Relaxed structures from a DFT study of C on N's site in AlN (P63mc)

They can include metastable forms, forms that only their symmetry keeps from distorting, and reference structures, such as a clean host or a free molecule. Many lattices were held, and may come from another functional. Learned potentials proposed many of the starting structures, and made any amorphous part.

A supercell with the defect (36 Al, 1 C and 35 N atoms, charge +4, net moment 1 μB), relaxed in r2SCAN:
72
Lattice="-7.7678 -2.6908 -4.9789 7.7678 2.6908 -4.9789 4.6607 -8.0725 4.9789" pbc="T T T"
N -1.52 -0.899 -8.056
N 1.552 -0.594 -7.431
Al -0.108 -1.867 -7.337
C 1.549 0.095 -6.335
N -1.57 -4.512 -5.573
N 1.555 -4.493 -5.568
N 4.663 -4.473 -5.62
N -3.075 -1.813 -5.601
N 4.661 0.874 -5.576
N -0.028 -1.87 -5.46
N 3.144 -1.853 -5.461
Al 4.526 -6.219 -5.075
Al 1.545 -6.264 -4.991
Al -3.093 -3.593 -4.965
Al -1.563 -0.915 -4.952
Al 6.246 1.785 -4.974
Al -0.026 -3.685 -4.946
Al 3.121 -3.658 -4.948
Al 4.703 -0.917 -4.948
Al 1.555 -1.217 -4.754
Al 6.214 -6.986 -3.316
N 4.588 -6.226 -3.182
N -1.565 -6.279 -3.103
N 1.551 -6.289 -3.102
N -4.677 -6.243 -3.079
N -3.135 -3.587 -3.059
N -0.005 -3.625 -3.069
N 3.105 -3.606 -3.07
N 6.214 -3.593 -3.096
N -1.579 -0.906 -3.078
N 4.701 -0.894 -3.076
N 7.791 -0.872 -3.063
N 1.554 -0.897 -2.876
Al 3.099 -7.17 -2.52
Al -3.107 -7.138 -2.511
Al -0.008 -7.125 -2.511
Al -1.554 -4.502 -2.478
Al 1.555 -4.5 -2.479
Al 4.664 -4.479 -2.507
Al 7.774 -4.457 -2.526
Al -0.112 -1.872 -2.496
Al 3.23 -1.852 -2.498
Al -3.128 -1.793 -2.502
Al 6.237 -1.812 -2.487
Al 9.327 -1.792 -2.482
Al 4.692 0.873 -2.494
Al -4.549 -4.547 -2.358
N 3.104 -7.205 -0.615
N 0.002 -7.147 -0.64
N -1.542 -4.487 -0.588
N 1.565 -4.478 -0.586
N 4.652 -4.49 -0.604
N 7.75 -4.492 -0.621
N 10.833 -4.515 -0.623
N -0.02 -1.821 -0.6
N 3.144 -1.798 -0.602
Al 1.557 -0.935 -0.646
N -1.554 -9.842 -0.44
Al 0.134 -8.894 -0.093
Al -1.555 -6.275 -0.015
Al 1.524 -6.257 -0.015
Al 0.009 -3.607 0.015
Al 3.083 -3.561 0.005
Al 6.201 -3.595 -0.007
Al 4.406 -6.15 0.065
Al 8.006 -6.146 0.064
N 0.068 -8.908 1.799
N 1.561 -6.26 1.876
N 4.658 -6.286 1.886
N 7.765 -6.284 1.887
Al 3.059 -7.202 2.478
Al 6.212 -7.095 2.482

A supercell with the defect (36 Al, 1 C and 35 N atoms, charge +4, net moment 1 μB), relaxed in HSE06:
72
Lattice="-7.7678 -2.6908 -4.9789 7.7678 2.6908 -4.9789 4.6607 -8.0725 4.9789" pbc="T T T"
N -1.52 -0.9 -8.056
N 1.552 -0.576 -7.417
Al -0.117 -1.873 -7.332
C 1.55 0.1 -6.329
N -1.57 -4.515 -5.574
N 1.556 -4.493 -5.568
N 4.663 -4.474 -5.621
N -3.073 -1.814 -5.601
N 4.66 0.873 -5.576
N -0.028 -1.873 -5.458
N 3.144 -1.856 -5.459
Al 4.524 -6.22 -5.078
Al 1.545 -6.263 -4.992
Al -3.092 -3.594 -4.965
Al -1.562 -0.916 -4.951
Al 6.247 1.783 -4.976
Al -0.027 -3.688 -4.947
Al 3.123 -3.66 -4.948
Al 4.703 -0.918 -4.948
Al 1.555 -1.225 -4.753
Al 6.214 -6.974 -3.317
N 4.586 -6.224 -3.185
N -1.565 -6.28 -3.103
N 1.552 -6.289 -3.103
N -4.676 -6.242 -3.079
N -3.134 -3.587 -3.059
N -0.004 -3.625 -3.07
N 3.104 -3.605 -3.07
N 6.214 -3.595 -3.096
N -1.578 -0.907 -3.078
N 4.701 -0.894 -3.076
N 7.791 -0.872 -3.063
N 1.554 -0.897 -2.878
Al 3.099 -7.17 -2.522
Al -3.107 -7.139 -2.511
Al -0.008 -7.125 -2.512
Al -1.553 -4.502 -2.478
Al 1.555 -4.5 -2.48
Al 4.663 -4.478 -2.507
Al 7.775 -4.456 -2.527
Al -0.112 -1.872 -2.497
Al 3.23 -1.852 -2.498
Al -3.128 -1.794 -2.503
Al 6.236 -1.814 -2.488
Al 9.328 -1.792 -2.483
Al 4.691 0.873 -2.495
Al -4.539 -4.552 -2.352
N 3.105 -7.205 -0.615
N 0.002 -7.147 -0.641
N -1.542 -4.488 -0.588
N 1.565 -4.478 -0.586
N 4.651 -4.49 -0.603
N 7.75 -4.493 -0.621
N 10.832 -4.517 -0.623
N -0.019 -1.822 -0.599
N 3.143 -1.796 -0.602
Al 1.557 -0.935 -0.641
N -1.554 -9.842 -0.44
Al 0.136 -8.894 -0.096
Al -1.556 -6.276 -0.016
Al 1.523 -6.257 -0.017
Al 0.009 -3.608 0.014
Al 3.082 -3.559 0.004
Al 6.2 -3.596 -0.008
Al 4.399 -6.146 0.069
Al 8.012 -6.143 0.067
N 0.07 -8.905 1.796
N 1.562 -6.259 1.875
N 4.658 -6.287 1.886
N 7.764 -6.284 1.887
Al 3.059 -7.203 2.477
Al 6.211 -7.096 2.481

A supercell with the defect (36 Al, 1 C and 35 N atoms, charge +4, net moment 1 μB), relaxed in PBEsol:
72
Lattice="-7.7678 -2.6908 -4.9789 7.7678 2.6908 -4.9789 4.6607 -8.0725 4.9789" pbc="T T T"
N -1.516 -0.898 -8.057
N 1.551 -0.546 -7.37
Al -0.103 -1.863 -7.333
C 1.545 0.148 -6.273
N -1.57 -4.511 -5.577
N 1.555 -4.499 -5.569
N 4.664 -4.471 -5.628
N -3.072 -1.817 -5.606
N 4.653 0.868 -5.579
N -0.023 -1.87 -5.454
N 3.14 -1.853 -5.455
Al 4.521 -6.219 -5.081
Al 1.541 -6.275 -4.995
Al -3.093 -3.593 -4.965
Al -1.562 -0.919 -4.954
Al 4.703 -0.921 -4.95
Al 6.235 1.783 -4.976
Al -0.024 -3.689 -4.947
Al 3.121 -3.662 -4.948
Al 1.556 -1.218 -4.73
Al 6.214 -6.971 -3.315
N 4.581 -6.22 -3.184
N -1.566 -6.279 -3.108
N 1.552 -6.29 -3.106
N -4.681 -6.24 -3.079
N -3.14 -3.586 -3.059
N -0.006 -3.628 -3.069
N 3.102 -3.605 -3.069
N 6.215 -3.591 -3.101
N -1.578 -0.908 -3.079
N 4.701 -0.894 -3.078
N 7.796 -0.868 -3.063
N 1.553 -0.9 -2.853
Al 3.098 -7.17 -2.524
Al -3.11 -7.141 -2.522
Al -0.009 -7.13 -2.522
Al -1.558 -4.504 -2.48
Al 1.554 -4.504 -2.481
Al 4.664 -4.475 -2.508
Al 7.776 -4.453 -2.53
Al -0.115 -1.875 -2.49
Al 3.232 -1.853 -2.491
Al -3.128 -1.793 -2.503
Al 6.239 -1.809 -2.49
Al 9.329 -1.794 -2.484
Al 4.691 0.876 -2.504
Al -4.555 -4.544 -2.353
N 3.112 -7.212 -0.62
N 0.006 -7.145 -0.647
N -1.541 -4.489 -0.59
N 1.566 -4.479 -0.588
N 4.656 -4.494 -0.606
N 7.744 -4.497 -0.627
N 10.83 -4.521 -0.63
N -0.027 -1.825 -0.591
N 3.146 -1.803 -0.593
Al 1.556 -0.939 -0.635
N -1.554 -9.839 -0.433
Al 0.138 -8.893 -0.1
Al -1.553 -6.278 -0.021
Al 1.536 -6.258 -0.02
Al 4.455 -6.179 0.04
Al 7.959 -6.173 0.04
Al 0.01 -3.611 0.015
Al 3.087 -3.571 0.004
Al 6.201 -3.595 -0.013
N 0.074 -8.902 1.797
N 1.564 -6.259 1.872
N 4.661 -6.29 1.88
N 7.761 -6.288 1.881
Al 3.064 -7.202 2.468
Al 6.212 -7.095 2.495

A supercell with the defect (36 Al, 1 C and 35 N atoms, charge +4, net moment 1 μB), relaxed in RPBE:
72
Lattice="-7.7678 -2.6908 -4.9789 7.7678 2.6908 -4.9789 4.6607 -8.0725 4.9789" pbc="T T T"
N -1.516 -0.897 -8.058
N 1.551 -0.543 -7.37
Al -0.104 -1.861 -7.333
C 1.545 0.163 -6.273
N -1.57 -4.511 -5.576
N 1.555 -4.5 -5.568
N 4.665 -4.471 -5.628
N -3.072 -1.817 -5.607
N 4.65 0.866 -5.579
N -0.023 -1.87 -5.454
N 3.14 -1.853 -5.455
Al 4.52 -6.219 -5.081
Al 1.54 -6.278 -4.996
Al -3.092 -3.593 -4.965
Al -1.562 -0.919 -4.953
Al 6.232 1.784 -4.976
Al -0.024 -3.689 -4.946
Al 3.12 -3.663 -4.948
Al 4.702 -0.922 -4.949
Al 1.556 -1.216 -4.735
Al 6.214 -6.968 -3.314
N 4.58 -6.219 -3.181
N -1.567 -6.279 -3.108
N 1.551 -6.292 -3.106
N -4.681 -6.238 -3.079
N -3.141 -3.586 -3.06
N -0.006 -3.627 -3.067
N 3.101 -3.605 -3.068
N 6.215 -3.59 -3.101
N -1.577 -0.908 -3.078
N 4.701 -0.894 -3.076
N 7.797 -0.866 -3.063
N 1.553 -0.898 -2.86
Al 3.097 -7.171 -2.524
Al -3.111 -7.142 -2.524
Al -0.009 -7.132 -2.523
Al -1.558 -4.504 -2.48
Al 1.553 -4.505 -2.481
Al 4.665 -4.473 -2.509
Al 7.777 -4.452 -2.531
Al -0.112 -1.874 -2.489
Al 3.23 -1.852 -2.49
Al -3.128 -1.793 -2.503
Al 6.24 -1.808 -2.491
Al 9.329 -1.793 -2.483
Al 4.69 0.877 -2.505
Al -4.555 -4.543 -2.353
N 3.116 -7.213 -0.62
N 0.007 -7.145 -0.647
N -1.541 -4.488 -0.589
N 1.566 -4.48 -0.588
N 4.659 -4.497 -0.607
N 7.741 -4.501 -0.627
N 10.83 -4.521 -0.631
N -0.026 -1.824 -0.587
N 3.145 -1.802 -0.588
Al 1.555 -0.938 -0.626
N -1.554 -9.84 -0.432
Al 0.139 -8.893 -0.099
Al -1.552 -6.278 -0.022
Al 1.538 -6.259 -0.021
Al 4.462 -6.183 0.036
Al 7.953 -6.178 0.037
Al 0.011 -3.611 0.015
Al 3.088 -3.573 0.004
Al 6.201 -3.595 -0.013
N 0.075 -8.902 1.8
N 1.565 -6.258 1.872
N 4.664 -6.292 1.877
N 7.758 -6.29 1.879
Al 3.065 -7.201 2.466
Al 6.211 -7.097 2.494
